Formula, Symmetry, System, Functional, Result, expt.
Ti8O15, P-1, (1-11) surface, r²SCAN, surface energy 1.07 J/m2, -
Bi2O3, "P-43n, #218", -, r²SCAN, energy of formation -1.15 eV/atom, Bi2O3 (P21/c): formation enthalpy = -573.9 kJ/mol